Calculated properties

We ran hybrid DFT (HSE06) on a (10-10)-oriented slab of Fe3Sn (thickness ≈ 9 Å, Pb substituted for the outermost Sn) and found that its net magnetic moment is 2.09 μB per atom.
We ran DFT (PBEsol) on the (110) surface of CrMnRuSb in F-43m (4.3 Å film) (remark: doubtful: the cells may be in different spin or electronic states, so their differences needn't come from the stated change) and found that its net magnetic moment is 1.95 μB per atom.